First-principles data

Formula; Space group; Case; Theory; Result
vanadium diselenide; Cmce; atomically thin sheet, 4-layer-thick film; LDA; magnetization M 0.3 μB per atom
Ta4Mo2ZnGa3; Amm2; -; GGA-PBEsol; electronic density of states near the Fermi level (within about 0.4 eV) 0.334 states/eV per atom